Computed values

According to DFT-HSE06, ordered PtSnTe$_{0.75}$S$_{0.25}$ (space group R3) has a calculated band gap of 0.31 eV.

At the DFT-HSE06 level, V$_{2}$O$_{5}$·3H$_{2}$O (space group C2) shows a calculated band gap of 3.68 eV.

At the DFT-HSE06 level, La$_{3}$ThW$_{6}$O$_{24}$ (space group P1) (without spin polarization) shows a calculated band gap of 2.17 eV.

According to DFT-HSE06, GdAg12Cd11Ga12AsTe35 (space group Cm) has a calculated band gap of 0.74 eV.

At the G0W0 with spin-orbit coupling level, Ca$_{3}$GeSe$_{2}$S$_{2}$ (space group R$\bar{3}$m) shows a calculated band gap of 2.67 eV.

According to DFT-HSE06, ordered Na$_{1.5}$Li$_{0.5}$SO$_{4}$ (space group P$\bar{1}$) has a calculated band gap of 7.47 eV.

According to DFT-r2SCAN, Al14O20(O2) (space group C2/m) (no spin) has a calculated band gap of 3.11 eV.

According to HSEsol, Ba$_{6}$Lu$_{3}$MgHO$_{9}$Br$_{4}$ (space group Amm2) has a calculated band gap of 4.83 eV.

At the DFT-HSE06 level, TiSnO$_{4}$ (space group Pbcn) shows a calculated band gap of 4.18 eV.

At the r2SCANh level, BaCeTiN3 (space group P21/c) shows a calculated band gap of 1.35 eV.

At the DFT-HSE06 level, In2TeS4 (space group I4/m) shows a calculated band gap of 2.39 eV.

At the DFT-r2SCAN level, Pt$_{4}$AgAu (space group C2/m) shows a calculated band gap of 0.00 eV.

According to DFT-HSE06, In$_{6}$RuSi$_{2}$O$_{8}$ (space group Fm$\bar{3}$m) has a calculated band gap of 1.01 eV.

At the DFT-r2SCAN level, ScPtP (space group Pnma) shows a calculated band gap of 0.00 eV.

According to DFT-HSE06, K$_{2}$PbZnO$_{4}$ (space group Pc) has a calculated band gap of 2.48 eV.

According to G0W0 with spin-orbit coupling, La$_{4}$Bi$_{2}$O$_{9}$ (space group P1) has a calculated band gap of 4.02 eV.